At the r2SCAN level, a neutral Al vacancy (next to 4 P) in GaAl5P3Sb3 (space group Pmm2) (24-atom cell, from the pure elements) shows a defect formation energy of 4.7 eV.